Calculated properties

Hf3Ti2W3C4 in P3m1, neutral C interstitial, 48-atom cell by PBEsol → density of states within about 0.4 eV of the Fermi energy 0.715 states/eV per atom
rhombohedral La2PoH4 in R-3m, bismuth dopant on a polonium site, 1 in 4 by r2SCAN+D4 (remark: doubtful: it includes the strain energy of another functional's geometry) → substitution energy E_sub 1.82 eV
cubic SiSn in I213, (110) face, 10.1 Å film, hydrogen-capped by PBEsol (remark: doubtful: the gap is so narrow that the bands may be crossed or inverted) → calculated smallest valence-to-conduction band gap at the same k-point 0.256 eV
monoclinic CdSnZnO3 in P21/m, lithium dopant on a zinc site, 1 in 4 by OFR2 → calculated largest gap near EF 0.545 eV, calculated ε(lowest unoccupied) − ε(highest occupied) 0.000 eV
hexagonal HfN (hafnium nitride) in P63/mmc, (11-20) face, 6.3 Å film by CHGNet 0.3.0 (machine-learned potential) → surface energy γ 1.10 J/m²
tetragonal scheelite bismuth vanadate, arsenic dopant on a bismuth site, 1 in 4 by optB88-vdW (remark: doubtful: it includes the strain energy of another functional's geometry) → substitution energy E_sub 1.91 eV
trigonal YGaI in P-3m1, 2D sheet, 2 layers by HSE06+D3(BJ) → E_vac − EF 4.18 eV
monoclinic HgGa2Se2 in C2/m, (010) face, 3.7 Å film by PBEsol → E_vac − E_VBM 5.06 eV